Simulation summary

Task: estimate the r2SCAN+rVV10 result for a surface Si atom (bonded to F and 3 Si, and to N of the adsorbate; 1.1 Å below the adsorbate-free surface's top heavy atom) beside intact adsorbed Sn(NMe2)4 on Si(100)-(2×1):F with F–Si–Si–F dimers (adsorption density 0.85 nm⁻²) (remark: at best metastable, as a reacted form is lower).
Answer: bond length Si-F 1.76 Å, shortest bond length Si-Si 2.38 Å, longest bond length Si-Si 2.54 Å and bond length Si-N (to the adsorbate) 1.91 Å